r2SCAN+rVV10 predicts that tetragonal Sr(BF4)2 (I4/m) (remark: without LO-TO splitting) has a highest-frequency Γ mode without LO–TO splitting of 1060 cm-1.